{"compound": "amorphous SiO₂ surface bearing 1.4 free OH groups per square nanometer", "system": "etch step (*O)3SiF + HF(g) + NH3(g) → (*O)2SiF2 + *OH + NH3(g) (HF breaking the Si-O back bond, with NH3 as the proton's relay), Si site with initial bond lengths Si-F 1.58 Å and Si-O 1.63, 1.63, 1.65 Å, breaking the 1.65 Å bond, 1.45 nm² cell", "method": "r2SCAN+rVV10", "remark": "this method missed its lab check on barriers; a barrierless path may exist; a higher saddle may lie on the way; one patch of a glass that a learned potential made; one site of one small amorphous model; the saddle covers only a later part of the step; the surface is metastable, as it has a lower form", "energy barrier measured from the path's initial state [eV]": 0.09, "saddle-point energy relative to the separated-reactant asymptote [eV]": -1.55, "overall reaction barrier, taken as the greatest climb from any state to a later one on the energy profile including desorption [eV]": 0.60}
{"compound": "H-terminated Ge(111) (one H per surface Ge atom)", "system": "etch step (*Ge)GeF3 → *GeF + GeF2(g) (GeF2 leaving), computational cell spanning 1.25 nm² in the surface plane", "method": "HSE06-D3(BJ)//r2SCAN+rVV10 with a ωB97M-V cluster correction", "remark": "r2SCAN+rVV10 missed its lab check on barriers", "activation energy barrier [eV]": 1.15, "overall reaction barrier, taken as the greatest climb from any state to a later one on the energy profile including desorption [eV]": 1.15}